Calculated properties

When La2Ru2Si2O (P-4m2) (partner: MgO(001)) is calculated with r2SCAN, the r²SCAN work of adhesion W_ad with MgO(001) is 0.55 J/m² and the wetting ratio on MgO(001) (r2SCAN) is 0.65. We ran r2SCAN on Hf9HgSn2 (P42/mmc) and found that its r²SCAN work of adhesion W_ad with MgO(001) is 0.72 J/m².